Computed values

* SiO₂ in the α-cristobalite phase with 4.9 F atoms per nm² on its (101) facet, one impact of a neutral 25 eV Ar atom, normal impact, in-plane distance from the aim point 0.67 Å for F (height 0.9 Å) and 1.21 Å for Si (depth 0.6 Å), sample at 0 K, depths referenced to the topmost host atom, negative outward: r2SCAN molecular dynamics (remark: one trajectory, not a mean) substrate kinetic energy Ek at 1.2 fs 0.00 eV, substrate kinetic energy Ek at 7.1 fs 0.00 eV, substrate kinetic energy Ek at 13 fs 0.05 eV, substrate kinetic energy Ek at 20.4 fs 3.15 eV, substrate kinetic energy Ek at 31.6 fs 11.91 eV, substrate kinetic energy Ek at 42.7 fs 10.16 eV